Simulation summary

ordered CdSe0.4Te0.6 (space group Cm), substitutional Bi on the Te site (site 1 of 3), 1 of 9 replaced by PBE => lattice parameter a 7.864 Å, lattice parameter b 4.544 Å, cell length c 18.89 Å, average distance from the dopant site to its 4 nearest neighbors 2.861 Å, relative change in volume per atom 0.486 %
ZrTiCN (space group P4mm) by r²SCAN => lattice parameter a 3.181 Å, cell length c 8.973 Å
NbTaLa2O8 (space group P2), substitutional Lu on the La site (site 1 of 2), 1 of 4 replaced by r²SCAN => lattice parameter a 5.242 Å, lattice parameter b 5.641 Å, cell length c 5.432 Å, average distance from the dopant site to its 8 nearest neighbors 2.398 Å, relative change in volume per atom -3.442 %
cadmium tin diarsenide (space group R-3m) by PBEsol => lattice parameter a 3.983 Å, cell length c 19.39 Å
Ba2MgB6O12 (space group R-3), Na substituting for Ba, 1 in 4 by PBE => lattice parameter a 7.136 Å, cell length c 17.12 Å, average distance from the dopant site to its 9 nearest neighbors 2.890 Å, relative change in volume per atom -0.108 %
SnZrSi2O8 (space group I-4m2) by PBE => lattice parameter a 6.640 Å, cell length c 6.064 Å, ρ_calc 4.895 g/cc, mean nearest-neighbour distance 1.727 Å, mean interatomic distance between zirconium and its 8 nearest neighbouring atoms 2.207 Å
NaNCO (space group R3m) by PBE => lattice parameter a 3.682 Å, cell length c 15.19 Å; vs measured: a = 3.576, c = 15.1 Å
ordered Ge0.25Si0.75O2 (space group Cmmm), substitutional Sb on the Si site (site 1 of 2), 1 of 6 replaced by PBEsol => lattice parameter a 6.206 Å, lattice parameter b 6.129 Å, cell length c 5.643 Å, average distance from the dopant site to its 6 nearest neighbors 2.041 Å, relative change in volume per atom 8.573 %
tritin tetranitride (space group P31c) by PBEsol => lattice parameter a 9.105 Å, cell length c 6.591 Å
TaGe2 (space group P6222) by PBEsol => lattice parameter a 4.943 Å, cell length c 6.739 Å, ρ_calc 11.39 g/cc, mean nearest-neighbour distance 2.655 Å, shortest interatomic distance 2.649 Å; vs measured: a = 4.958, c = 6.751 Å (CrSi2 type), density = 11.392 g/cm³ (CrSi2 type, X-ray density)
ordered Zr0.5Ti0.5Si (space group P21/m), substitutional Al on the Si site (next to 2 Si, 3 Ti and 4 Zr), dopant: Al, 25% by r²SCAN => lattice parameter a 5.250 Å, lattice parameter b 3.717 Å, cell length c 6.902 Å, average distance from the dopant site to its 9 nearest neighbors 2.705 Å, relative change in volume per atom 3.316 %
TiW2HfO8 (space group P2/m) by PBEsol => lattice parameter a 4.812 Å, lattice parameter b 2.928 Å, cell length c 9.631 Å, ρ_calc 8.836 g/cc, mean nearest-neighbour distance 1.986 Å, lattice parameter β (conventional cell) 91.46 deg
SnSi4C5 (space group I-4m2), Bi substituting for Sn, 1 in 5 by PBE => lattice parameter a 3.193 Å, cell length c 22.76 Å, average distance from the dopant site to its 4 nearest neighbors 2.205 Å, relative change in volume per atom 0.594 %
Sn2CuAgNi4 (space group R-3m) by PBE => lattice parameter a 4.302 Å, cell length c 21.20 Å
Zn2MgO3 (space group P3m1), substitutional Fe on the Zn site (site 4 of 4), dopant: Fe, 25% by PBEsol => lattice parameter a 3.237 Å, cell length c 15.71 Å, average distance from the dopant site to its 4 nearest neighbors 1.985 Å, relative change in volume per atom 0.131 %
4H-zinc monosulfide, substitutional P on the S site (site 2 of 2), 1 of 16 replaced by PBEsol => lattice parameter a 3.777 Å, cell length c 12.48 Å, average distance from the dopant site to its 4 nearest neighbors 2.304 Å, relative change in volume per atom -0.006 %